{"compound": "an O vacancy near the interface of nitrided SiO2 on Si0.75Ge0.25(110) strained to Si", "system": "3.4 Å into the amorphous SiO2 from interface 1, at a site bonded to 2 Si", "method": "r2SCAN", "remark": "one site in one model; shallow levels aren't counted", "stable charge state across the Si₀.₇₅Ge₀.₂₅ band gap [e]": 0.00}